gas-phase silylation Cu(P(CH3)3)(acac) + Si2H6 → Cu(P(CH3)3)(SiH3) + SiH3OC(CH3)(CHC(CH3)(O)), acac: acetylacetonate; ωB97X-D3(BJ); Cu-Si distance (new bond in the first product): 2.30 Å; Cu-Si Mayer bond order (new bond in the first product): 0.96; Hirshfeld charge on the Cu in the first product: 0.14 e